First-principles data

Formula, Space group, Case, Functional, Remark, Result
bare Mo(110) surface, -, "MoOCl4 adsorbed on a full inhibitor layer of acetic acid (bound by AcOH → C2H3O* + O* + ½ H2; 3.9 per nm²), less one molecule per cell,, supercell area of 1.54 nm²", r2SCAN+rVV10, -, nearest-neighbour distance from the molecule's Cl to surface Mo 2.48 Å; nearest-neighbour distance from the molecule's O to surface Mo 2.05 Å; Mo height of the precursor above the pristine layer's top heavy atom -0.2 Å; net Bader charge of the adsorbed molecule -1.48 e
GaN (P63mc) with Te on 1.39% of the N sites (6.1×10²⁰ cm⁻³), -, "periodic array of neutral dopants, at the undoped r2SCAN lattice, no spin-orbit coupling", r2SCAN, not checked against measurements, "EF − EC (rigid-band approximation, undoped host at the same electron concentration) 0.968 eV; density of states at EF with the host bands unperturbed and EF shifted to give the same electron concentration 1.3e+21 per eV per cm³"
pentatitanium trisilicide, P6_3/mcm, "vacancy-mediated Ag diffusion, substitutional on the Ti site, paired with V_Ti", PBEsol on r2SCAN geometries, not checked against measurements, "Eb(solute–vacancy), with Eb > 0 for attraction 0.24 eV"
"silanol-terminated alpha-cristobalite SiO2 (101) surface, 4.9 OH nm⁻², all single silanols", -, "etch step (*O)3SiF + HF(g) → (*O)2SiF2 + *OH (HF breaking the Si-O back bond, with a neighbouring group of the surface as the proton's relay), cell area 1.63 nm²", ωB97M-V//r2SCAN+rVV10 with a CCSD(T) cluster correction, r2SCAN+rVV10 missed its lab check on barriers, activation energy from the adsorbed state 2.03 eV; ETS − E_separated reactants 1.44 eV; activation energy of the reverse reaction 1.13 eV
polar orthorhombic (Pca21) HfO2 with Ti on 6.25% of the cation sites, -, "(111) film at +2% biaxial strain, one quasi-random Hf30Ti2O64 cell, single domain, axis 1 the long one and 3 along the polarization as counted from fluorite", r2SCAN, not checked against measurements, C11 192 GPa; C22 372 GPa; C33 373 GPa; C23 105 GPa; C13 32 GPa; C12 63 GPa
the gas-phase reaction MoOCl4 + SiF(OSiH3)3 → Mo(OSi(OSiH3)3)Cl4F, -, second reactant: a molecular model of a fluoride; surface modeled: silica, ωB97X-D3(BJ), -, r(Si···F) in the product (cleaved bond) 5.04 Å; MBO of the broken Si–F bond in the product 0.00; d(Mo–F) of the new bond in the product 1.84 Å; MBO of the newly formed Mo–F bond in the product 0.97; d(Si–O) of the new bond in the product 1.69 Å; MBO of the newly formed Si–O bond in the product 0.86
CHNH2* → NH2* + CH* on the Si-terminated C49-TiSi2(021) surface (a < c < b), -, -, optB88-vdW//rev-vdW-DF2, the same calculation in rev-vdW-DF2 missed its lab check, reaction barrier measured from the adsorbed reactant 1.09 eV
α-aluminum(III) oxide, -, "interstitial Fe atom, charge +1, spin 3/2, about Ci symmetry, nucleus: Al with 6 O at 1.84 to 1.97 Å, 3.68 Å from the atom with the most spin, mean of 2 alike", HSE06, the isotropic part lacks core polarization, ²⁷Al Fermi contact coupling A_iso 1.51 MHz; ²⁷Al anisotropic hyperfine constant b (A∥ = a + 2b) 0.46 MHz
Cu2Cd Laves phase, P63/mmc, -, r2SCAN+SOC, not checked against measurements, "resistivity–mean free path product for transport along a, constant-λ approximation 8.97 ×10⁻¹⁶ Ω m²; ρ₀λ product along c (constant mean free path approximation) 10.9 ×10⁻¹⁶ Ω m²; direction-averaged ρ₀λ product (constant mean free path approximation) 9.53 ×10⁻¹⁶ Ω m²"
Σ97 (940)[001] symmetric tilt grain boundary in fcc Cu, -, -, PBEsol, the same calculation in r2SCAN missed its lab check, specific grain boundary energy 1.113 J/m^2
amorphous Si3N4 with 4.3×10¹⁴ cm⁻² NH2 and 4.3×10¹⁴ cm⁻² NH, -, "reaction Ge2H6 → Ge2H5* + H* (with the H going to the surface's N, opening one of the surface's Si-N bonds), surface cell area 1.16 nm², p = 10 Pa", transition-state theory on rev-vdW-DF2//r2SCAN+rVV10, this method missed its lab check on sticking probabilities; its edge-sharing tetrahedra may be unusually reactive; one patch of a glass that a learned potential made; the slab has a lower form; with estimated vibrations, "Arrhenius activation energy referenced to the adsorbed state at 250 °C 0.64 eV; log10 k_fwd (k_fwd in s⁻¹, adsorbed reactant) at 250 °C 6.7; log10 kr (reverse reaction, kr in s⁻¹) at 250 °C 9.8; log10 of forward reaction events per site per second at 250 °C, disregarding the reverse reaction -2.1"
oxo-transfer reaction Co(CO)3 + N2O → CoO(CO)3 + N2 in the gas phase, -, -, PW6B95-D3(BJ)//ωB97X-D3(BJ), the same calculation in ωB97M-V missed its lab check on activation energies; a lower saddle may exist, ΔH‡ for the quartet channel at T = 298 K referenced to the isolated reactants 128.8 kJ/mol
single gas-phase pair of neutral Be and Mo atoms, -, "vs. Ecm, classical scattering on the repulsive part of V(r), lowest state found", scalar-relativistic Hartree-Fock, not checked against measurements, momentum transfer cross-section σmt at a collision energy of 100 eV 2.26 Å²; momentum transfer cross-section σmt at a collision energy of 300 eV 1.21 Å²; momentum transfer cross-section σmt at a collision energy of 1000 eV 0.534 Å²; momentum transfer cross-section σmt at a collision energy of 3000 eV 0.217 Å²
monoclinic HfO2, P21/c, "Ru on Hf's site, charge -1, spin 1/2, about C1 symmetry, nucleus: Ru with 6 O at 1.99 to 2.23 Å, part of the defect and with the most spin", DD-PBE0 on HSE06 geometries, "transition-metal guests' couplings missed their lab check; the orbital term is left out, and may be large", ¹⁰¹Ru Fermi-contact hyperfine parameter 75.5 MHz; ¹⁰¹Ru anisotropic hyperfine constant b (A∥ = a + 2b) -29.8 MHz
an isolated pair of neutral K and Pb atoms, -, "lowest electronic state found, relative to the separate atoms", scalar-relativistic CCSD(T), "not checked against measurements; lacks spin-orbit coupling, which matters here", two-body interaction energy at 2.8 Å separation -0.831 eV
surface reaction MoBr4* + SiCl3* ⟶ MoBr3* + SiBrCl3* on the Si-terminated Mo3Si(110) slab, -, -, r2SCAN+rVV10//rev-vdW-DF2, the same calculation in rev-vdW-DF2 missed its lab check, activation energy Ea (reference: reactants adsorbed separately) 0.84 eV
magnesium-doped tetragonal ZrO2 (space group P42/nmc) with Mg on 3.12% of its cation sites and compensating vacancies on 1.56% of its O sites, -, "in-plane cell vectors of the polar phase's (111) plane scaled by 0% biaxial strain, own orientation of lowest energy, one special quasi-random Zr31MgO63 cell", r2SCAN+rVV10, -, average AIM (Bader) charge of Mg 1.77 e; average AIM (Bader) charge of Zr 2.69 e; average AIM (Bader) charge of O -1.35 e
single gas-phase pair of neutral Si and Rh atoms, -, "lowest-energy electronic solution found, head-on encounter, energy as ECM", scalar-relativistic LDA, not checked against measurements, distance of closest approach r0 at E = 1000 eV 0.527 Å; distance of closest approach r0 at E = 3000 eV 0.3574 Å
transition state of the gas-phase silylation Ir(CH2CHCHCH2)Cp + SiH4 → Ir(CH2CHCHCH2)(SiH3) + CpH, -, "2-step reaction in the singlet state, step 1", ωB97X-D3(BJ), -, Ir–C distance (bond broken in the reaction) 2.16 Å; Ir-C Mayer bond order (bond broken by the reaction) 1.51; H–Si distance (bond broken in the reaction) 1.51 Å; H-Si Mayer bond order (bond broken by the reaction) 0.80; d(Ir–Si) for the bond formed by the reaction 2.99 Å; Ir-Si MBO (bond formed on reaction) 0.20
In-site-doped InP (F-43m) with 6.1×10²⁰ Be atoms per cm³ (3.12% of that sublattice), -, "periodic neutral dopants, pristine r2SCAN+rVV10 cell", r2SCAN, the same calculation in HSE06 missed its lab check, "change in conductivity effective mass on including SOC (pristine host, rigid-band model, same hole density) 7 %"
gaseous SnH, -, name: tin monohydride, ωB97M-V without VV10//ωB97X-D3(BJ), not checked against measurements, mean static electronic polarizability volume α′ 8.50 Å^3
amorphous Ga-Zn mixed oxide with a molar Ga-to-Zn ratio of 1:1, -, "O atom (bonded to 2 Ga and 1 Zn; 3.89 Å from the defect) at interstitial H (charge -1; as a hydroxyl; nearest metals Ga at 2.5 Å, Ga at 2.5 Å, Zn at 2.5 Å, Zn at 2.6 Å and Zn at 2.8 Å)", r2SCAN, "such values missed their lab check; a learned potential made the glass; metals trap two of the electrons, and in HSE06 such forms are almost never as stable as charge +1; the sign means little, as η is near 1", NQCC C_Q for ¹⁷O 4.99 MHz; electric field gradient asymmetry parameter 0.96
a (101) superlattice of rutile TiO2 and ZrO2, -, "2 and 1 cation planes in turn, stress-free, space group P21/c, the ideal rutile cell's axes, single domain at 0 K and fixed strain", PBEsol, the same calculation in r2SCAN+rVV10 missed its lab check; the rutile cell can't hold a distortion that may lower it; undoped rutile TiO2 comes out much too soft, mean out-of-plane relative permittivity over a field sweep of ±1 MV cm⁻¹ 105; change in cross-plane polarization from 0 to 1 MV/cm 9.24 μC/cm²; energy stored per unit volume at 1 MV/cm along the layer normal 4.53 J/cm³
amorphous InGaZnO4 (cooled at 270 K/ps), -, "O atom (of a hydroxyl; neighbours In at 2.17 Å (which has 6 O), In at 2.19 Å (3 O); H at 1.048 Å; 1.05 Å from the defect) at interstitial H (charge -1; as a hydroxyl; nearest metals Ga at 2.2 Å, In at 2.6 Å, In at 2.6 Å, Zn at 2.9 Å and In at 3.4 Å)", HSE06 on r2SCAN geometries, "such values missed their lab check; a learned potential made the glass; it may ionize in a larger cell; metals trap two of the electrons, and in HSE06 such forms are almost never as stable as charge +1", NQCC C_Q for ¹⁷O 3.51 MHz; electric field gradient asymmetry parameter 0.73
tantalum(IV) carbide, Fm-3m, interstitial Cu atom, PBEsol on r2SCAN geometries, not checked against measurements, E_sol(Cu) vs. bulk Cu 6.37 eV
Al(C2H5)Cp adsorbed on Al-terminated γ-TiAl(110), -, -, rev-vdW-DF2, "this method missed its lab check; some starts fell apart, so it may be short-lived", formation energy w.r.t. Al(s) + CH4(g) + H2(g) 5.96 eV
reaction MoH2Cp2* → MoH2(cyclo[CCHCHCHCH])(Cp)* + H* on Si-terminated Mo5Si3(110), -, -, optB88-vdW//rev-vdW-DF2, the same calculation in rev-vdW-DF2 missed its lab check; the saddle has no imaginary mode on a rigid slab, "reaction barrier measured from the adsorbed reactant 0.89 eV; apparent activation barrier, referenced to the gas-phase reactant -0.75 eV"
bare Ru(0001), -, "reaction C4H7O2* → C4H7O* + O* at a full inhibitor layer of butanoic acid (bound by nPrCOOH → C4H7O2* + ½ H2; 6.3 per nm²), 1.57 nm² cell", transition-state theory on r2SCAN+rVV10, this method missed its lab check on layers' densities and losses; the products may lie far above their lowest places, "log10 kr (reverse reaction, kr in s⁻¹) at 250 °C 9.5"
CH3N(CH3)CH2CH2NCH3 on Ni/Si-terminated NiSi(111), -, -, rev-vdW-DF2, -, "shortest interfacial N–Si bond, adsorbate N to surface Si 1.75 Å; maximum C–N bond distance in the adsorbate 1.49 Å; d(C–C) in the adsorbate 1.54 Å"
gas-phase dissociation WO(OMe) → WO + OCH3, -, -, r2SCAN-D4//ωB97X-D3(BJ), not checked against measurements; a ground state's spin is unsure, BDE at 0 K 4.72 eV
Ni(CO)(OH2)⁻ formation through loss of neutral CO in DEA to gaseous Ni(CO)2(OH2), -, -, CCSD(T)//ωB97X-D3(BJ), not checked against measurements; some of this molecule's thresholds have a large triples correction; spin-contaminated, thermochemical reaction threshold ΔE(0 K) 1.13 eV
substitutional Ta at the Ni site 2.1 Å below the Al/Ni-terminated NiAl(110) surface, -, -, rev-vdW-DF2, -, Ta z-coordinate relative to the top atoms of the clean slab (positive towards vacuum) -1.79 Å; Ta off-centering distance 0.35 Å; Ta–Ni NN distance 2.53 Å; Ta–Al NN distance 2.65 Å; AIM atomic charge q_Ta -0.29 e; largest host-lattice atomic displacement u_max 0.44 Å